DFT results

| Compound | Symmetry | Case | Functional | Remark | Result |
|---|---|---|---|---|---|
| SrLaCuTe3(0 1 0) slab | P21/m | 6.6-Å-thick slab | PET-OMat-S (machine-learned potential) | - | surface energy γ 0.53 J m⁻² |
| Ti3Cu2Al4(0 0 1) slab | C2/m | 13.5-Å-thick slab | r2SCAN | - | D(E) averaged from about 0.2 eV below to about 0.2 eV above E_F 0.516 states/eV per atom |
| D022 TiAl3 | I4/mmm | Bi substituting for Al (site 2 of 2), 1 in 27 | rev-vdW-DF2 | - | D(E) averaged from about 0.4 eV below to about 0.4 eV above E_F 0.410 states/eV per atom |
| Mg2Rh3In(0 1 0) slab | Cmmm | 13.2-Å-thick slab | LDA | doubtful: it includes the strain energy of another functional's geometry | surface energy γ 1.93 J m⁻² |
| ZrTiPd2Cu2Al2 | P-4m2 | - | PBEsol | - | reflectance R at λ = 589 nm 49.59 %; refractive index n (λ = 589 nm) 2.743; optical constant k at λ = 589 nm 2.785; refractive index n (λ = 193 nm) 1.212; optical constant k at λ = 193 nm 2.255 |
| MoNi7 | P-6m2 | neutral Ni vacancy (site 3 of 3), 24-atom cell | r²SCAN+rVV10 | - | D(E) averaged from about 0.4 eV below to about 0.4 eV above E_F 1.373 states/eV per atom |
| Ga2AlAs3 | Cc | (010) surface, 3.5 Å film | PBEsol | - | theoretical bandgap 1.95 eV |
| IrGe4 | P3121 | As substituting for Ge (site 2 of 3), 1 in 24 | HSE06 | - | ΔE_sub -0.23 eV |
| ordered ReS1.5Se0.5 | P-1 | 2D form, 1 monolayer | HSE06+D3(BJ) | - | theoretical bandgap 1.86 eV |
| SrZnO2(0 1 0) slab | Pna21 | 10.8-Å-thick slab | optPBE-vdW | - | EA 2.33 eV |
| BiInO3(0 0 1) slab | Pnma | 8.4-Å-thick slab | HSE06 | - | average nearest-neighbor distance ⟨d_NN⟩ 2.101 Å; vertical distance between the film's topmost and bottommost nuclei 7.268 Å; minimum nearest-neighbour distance 2.045 Å |
| BaMg2O3 | Immm | (100) surface, 8.9 Å film | r²SCAN+D3(BJ) | - | EA 1.48 eV |
| Ti5Ni3(1 1 0) slab | P4/mmm | 8.4-Å-thick slab | HSE06 | - | theoretical bandgap 0.00 eV |
| Sr4SbBr5 | C2/m | (010) surface, 4.6 Å film | PBEsol | - | surface energy γ 0.36 J m⁻² |
| Ru5Ni2(11-20) slab | R-3m | 4.0-Å-thick slab | r2SCAN | - | average nearest-neighbor distance ⟨d_NN⟩ 2.433 Å; vertical distance between the film's topmost and bottommost nuclei 2.438 Å; minimum nearest-neighbour distance 2.288 Å |
| Ca3SiO4Br2(0 1 0) slab | P-1 | 14.6-Å-thick slab | GAM | - | EA 1.90 eV |